First-principles data

| Compound | Case | Theory | Remark | Result |
|---|---|---|---|---|
| OH-terminated amorphous HfO₂ (6.7 OH nm⁻²) | reaction O-H* + Hf(MeCp)2Me(OMe) → O-Hf(MeCp)2(OMe)* + CH4 (Hf(MeCp)2Me(OMe) = methoxo(methyl)bis(methylcyclopentadienyl)hafnium) at a full inhibitor layer of acetylacetone (enol) (bound by Hacac + OH* → C5H7O2* + H2O; 3.3 per nm²), less one molecule per cell,, supercell area of 1.19 nm² | optB88-vdW//r2SCAN+rVV10 | not checked against measurements; one patch of a glass that a learned potential made | reaction energy (from the separated reactants to the adsorbed products) -1.39 eV |
| clean molybdenum (110) surface | reaction [C5H7O2]* + Mo(MeCp)(CO)2(NO) → [C5H7O2]Mo(MeCp)(CO)(NO)* + CO (Mo(MeCp)(CO)2(NO) = dicarbonyl(methylcyclopentadienyl)(nitrosyl)molybdenum) at a full inhibitor layer of acetylacetone (enol) (bound by Hacac → C5H7O2* + ½ H2; 3.3 per nm²), supercell area of 1.54 nm² | r2SCAN+rVV10 | not checked against measurements | reaction energy (from the separated reactants to the adsorbed products) 1.69 eV; reaction energy (from the separated reactants to the separated products) 1.69 eV |
| amorphous SiO₂ with a methylated surface, used as a model of SiOCH, having 2.8 Si-CH₃ and 1.4 OH per square nanometer | reaction O-H* + Mo(NtBu)2(NMe2)2 → O-Mo(NtBu)(NHtBu)(NMe2)2* (Mo(NtBu)2(NMe2)2 = bis(tert-butylimido)bis(dimethylamido)molybdenum), supercell area of 1.45 nm² | ωB97M-V//r2SCAN+rVV10 | not checked against measurements; one patch of a glass that a learned potential made; the slab may have a lower form | reaction energy (from the separated reactants to the adsorbed products) -1.34 eV |
| the reaction CHCCHO* + O* → CHCCO* + OH* on Cu(111) | - | RPBE//rev-vdW-DF2 | not checked against measurements | reaction energy (each species adsorbed separately) -0.34 eV |
| Al(C₂H₅)₂F(a) → Al(C₂H₅)F(a) + C₂H₅(a), RhAl(110), Al/Rh termination | - | RPBE//rev-vdW-DF2 | this method puts whole depositions too far uphill | reaction energy (each species adsorbed separately) -0.23 eV |
| reaction Co(CH3C(O)CHC(CH2)O)(acac)2* → Co(acac)2* + CH3C(O)CHC(CH2)O* on Si-terminated CoSi2(111) | acac: acetylacetonate | RPBE//rev-vdW-DF2 | this method puts whole depositions too far uphill | reaction energy (each species adsorbed separately) -0.74 eV |
| clean tungsten (110) surface | reaction C2H5O* + H2 → EtOH + H* at a full inhibitor layer of ethanol (bound by EtOH → C2H5O* + ½ H2; 6.7 per nm²), supercell area of 1.48 nm² | optB88-vdW//r2SCAN+rVV10 | r2SCAN+rVV10 missed its lab check on layers' densities and losses | reaction energy (from the separated reactants to the adsorbed products) 0.25 eV; reaction energy (from the separated reactants to the separated products) 0.67 eV; reaction energy (from the separated reactants to the separated products, with the surface annealed) 0.55 eV; desorption energy of the gaseous product 0.43 eV |
| the reaction RuCl2(CO)3* + AlH2* → RuCl(CO)3* + AlH2Cl* on Al-terminated RuAl(100) | - | r2SCAN+rVV10//rev-vdW-DF2 | this method puts whole depositions too far uphill | reaction energy (each species adsorbed separately) -1.20 eV |
| EtCp* → cyclo[C(CH₂CH₃)CCHCHCH]* + H* on Ru(101̄5) | - | rev-vdW-DF2 | not checked against measurements | reaction energy (each species adsorbed separately) -0.24 eV |
| SiHF₂* → SiHF* + F* on the Ni/Si-terminated NiSi(010) surface (lattice parameters b < a < c) | - | rev-vdW-DF2 | not checked against measurements | reaction energy (each species adsorbed separately) -0.50 eV |
| Si(100)-(2×1), with one H on each dimer atom | reaction Si-H* + MoO2Cl2 → Si-(MoO2Cl2·H)*, 1.18 nm² cell | optB88-vdW//r2SCAN+rVV10 | not checked against measurements | reaction energy (from the separated reactants to the adsorbed products) -0.65 eV |
| Al(CH₃)₂ClI(ads) → Al(CH₃)₂Cl(ads) + I(ads) on θ-CuAl₂(001) (Al termination, Cl precoverage 8.2 nm⁻²) | A = 1.46 nm² | r2SCAN+rVV10//rev-vdW-DF2 | this method puts whole depositions too far uphill; the surface itself rearranges; the layer rearranges into a higher form than its reference, and a lower one may exist | reaction energy (each species adsorbed separately) 0.14 eV |